Calculated properties

Calculations on tetragonal TiTaC$_2$ (P4/mmm) with r²SCAN (remark: metallic, and in good metals electrons carry most of the heat) yield an electronic thermal conductivity by Wiedemann Franz at 300 K of 49 W/(m K), a bulk over shear modulus of 1.33, a longitudinal sound speed of 7.87 km/s, a transverse sound speed of 4.82 km/s, a mean sound speed of 5.32 km/s, a Debye temperature of 720 K and a minimum lattice thermal conductivity of 2.0 W/(m K).